Ca-Y-Cu compound Ca₂YCu₉ (space group C2/m) | PBEsol | density of states within about 0.4 eV of the Fermi energy 0.507 states/eV per atom
strontium gallium aluminum silicide Sr₂Ga₆Al₇Si (space group P1), middle dopant pair | r2SCAN+SOC | density of states within about 0.4 eV of the Fermi energy 0.248 states/eV per atom
V-Al compound V₇Al (space group R3̄m), Ga_{Al} defect, 1/4 substitution | LDA | density of states within about 0.4 eV of the Fermi energy 1.328 states/eV per atom
tin germanide SnGe (space group Cm), Si_{Ge} defect (site 4 of 4), 1/16 substitution | SOGGA | density of states within about 0.4 eV of the Fermi energy 0.160 states/eV per atom
Ru-Ir compound RuIr₃ (space group C2/m), neutral V_{Ru} defect, supercell of 32 atoms | r2SCAN | density of states within about 0.4 eV of the Fermi energy 0.895 states/eV per atom
Ni3GaC (space group R-3m) | LDA | density of states within about 0.4 eV of the Fermi energy 0.528 states/eV per atom
Sc3Co2Al4 (space group P-6), Zn substituting for Al (8-fold site), 1 in 12 | r2SCAN+rVV10 | density of states within about 0.4 eV of the Fermi energy 0.535 states/eV per atom | spin polarization near E_F -7.89 % | net spin magnetisation per cell 1.628 μB | maximum site-projected spin moment 0.758 μB
Ca10InHg5 (space group Cmmm), close pair | r2SCAN | density of states within about 0.4 eV of the Fermi energy 0.831 states/eV per atom | pair interaction energy E_int (negative values indicate attraction) -0.054 eV